Computed values

When a free-standing α-Ga₂O₃(10-10) slab (corundum, R-3c) with 10 cation layers (top and bottom surfaces each with 3 HF added per 67 Å², Miller indices of the 5.0 × 5.0 × 13.4 Å cell) is calculated with r2SCAN+rVV10 (remark: not checked against measurements), the diagonal component of the surface stress tensor along the 4.99 Å cell edge (tension positive) is 0.36 N/m, the surface stress ⊥ 4.99 Å cell edge (+ tensile, − compressive) is 1.08 N/m and the magnitude of the shear component of the surface stress along the 4.99 Å axis is 0.09 N/m.